Computed values

| compound | symmetry | case | theory | remark | result | experiment |
|---|---|---|---|---|---|---|
| Cl3 Rb1 | R-3m | on the lattice of KCl3 | HSE06 | - | calculated direct gap E$_g$,dir 4.431 eV | - |
| N1 Zn2 | Pnnm | on the lattice of Co2N | HSE06 | - | calculated energy gap 0.0 eV | - |
| B1 Ga2 N1 P2 | Cm | - | LDA | doubtful: the gap is so narrow that the bands may be inverted | directionally averaged hole effective mass (harmonic mean) 0.279 m_e | - |
| Na3TlI4 | Cmmm | - | r²SCAN | - | lattice parameter a 9.450 angstrom; cell length b 13.29 angstrom; cell parameter along the c axis 4.663 angstrom; theoretical density 4.428 g/cm3; mean distance to the closest neighbouring atom 3.261 angstrom; average distance from Na to its 6 nearest neighbors 3.283 angstrom | - |
| Al3 Ga3 In1 P4 Sb3 | Cm | - | PBEsol | - | cell volume per atom 24 Å3/atom | - |
| TiMo2NbC4 | Pmm2 | - | LDA | - | E$_{form}$ -0.4 eV per atom | - |
| stannite Cu$_2$CdGeSe$_4$ | - | - | r²SCAN | - | theoretical density 5.637 g/cm3; mean distance to the closest neighbouring atom 2.440 angstrom; lattice parameter a 5.777 angstrom; cell parameter along the c axis 11.09 angstrom; mean Se-site bond distance (CN = 4) 2.474 angstrom | density 5.707 g/cm³ (stannite, 300 K, X-ray), a = 5.747 Å (α, stannite type) |
| NbTeS4 | C2/m | - | HSE06+D3(BJ) | - | calculated energy gap 0.0 eV | - |
| ThSi2-type YSi$_2$ | I4$_1$/amd | -3% uniaxial strain along [100] | HSE06 | without LO-TO splitting | maximum zone-center phonon frequency (no LO-TO splitting) 456 cm^-1 | - |
| Ag1 C1 Lu2 Ru1 | P4/mmm | - | HSE06 | - | calculated energy gap 0.0 eV | - |
| N2 O1 S3 | Cc | at 4 GPa | r²SCAN+D3(BJ) | without LO-TO splitting | maximum zone-center phonon frequency (no LO-TO splitting) 1086 cm^-1 | - |
| Cu2 Pd1 Ti1 | P4/mmm | - | PBEsol | doubtful: the cell and its end members may not have kept one structure | E$_{mix}$ (ref. TiPd$_3$ and TiCu$_3$, both Pm-3m) 20.66 meV per atom | - |